| formula | system | functional | remark | net p spin on the atom (in its PAW sphere) [electrons] |
|---|---|---|---|---|
| α-quartz silicon dioxide | C(O)-C(O) complex, charge +1, spin 1/2, about C1 symmetry, nucleus: O with 2 Si at 1.57 to 1.64 Å, 2.98 Å from the atom with the most spin | HSE | this charge is never the stable one | 0.026 |
| baddeleyite-type hafnium dioxide | Cr(Hf), charge -1, spin 3/2, about C1 symmetry, nucleus: O with 3 Hf at 2.07 to 2.12 Å, 2.75 Å from the atom with the most spin | HSE | - | 0.009 |